Computed values

| Formula | Symmetry | Case | Functional | Remark | N(E) within ~0.2 eV of EF [states/eV per atom] |
|---|---|---|---|---|---|
| intermetallic V8Ni(100) surface | I4/mmm | 17.4 Å thick film | DFT-HSE06 | doubtful: the cells may be in different spin or electronic states, so their differences needn't come from the stated change | 0.775 |
| HfPdIn | P-62m | (10-10) surface, 19.7 Å film | DFT-PBEsol | - | 0.670 |